compound, space group, case, theory, calculated min. direct gap [eV]
In2Ga3AlAs6, P1, -, mBJ, 1.161
Mg2ScNbO6, No. 123, -, HSE, 3.174
WTeO6, No. 123, P = 3 GPa, r²SCAN, 1.020
SnCl2, -, "atomically thin sheet, fixed PbCl2 cell", GGA-PBEsol, 3.067